First-principles data

With r2SCAN meta-GGA, we obtain for Ag₂Hf(PO₄)₂ [P-3, No. 147] a B/G ratio of 4.05, a longitudinal speed of sound of 4.30 km s⁻¹, a transverse speed of sound of 1.85 km s⁻¹, an average sound velocity of 2.09 km s⁻¹, a Debye temperature of 258 K and a κ_min of 0.76 W m⁻¹ K⁻¹.
Calculations on SiTe [Cmc21] with r2SCAN+rVV10 yield a B/G ratio of 1.53, a longitudinal speed of sound of 3.44 km s⁻¹, a transverse speed of sound of 2.03 km s⁻¹, an average sound velocity of 2.25 km s⁻¹, a Debye temperature of 219 K and a κ_min of 0.45 W m⁻¹ K⁻¹.
With r2SCAN+U+rVV10, we obtain for Ga₂VBr₈ [C2/m, No. 12] a B/G ratio of 1.93, a longitudinal speed of sound of 2.20 km s⁻¹, a transverse speed of sound of 1.22 km s⁻¹, an average sound velocity of 1.35 km s⁻¹, a Debye temperature of 129 K and a κ_min of 0.27 W m⁻¹ K⁻¹.
Calculations on NbFe₄In [F-43m, No. 216] with r2SCAN meta-GGA (remark: metallic, and in good metals electrons carry most of the heat) yield a B/G ratio of 1.78, a longitudinal speed of sound of 5.62 km s⁻¹, a transverse speed of sound of 3.18 km s⁻¹, an average sound velocity of 3.54 km s⁻¹, a Debye temperature of 438 K and a κ_min of 1.2 W m⁻¹ K⁻¹.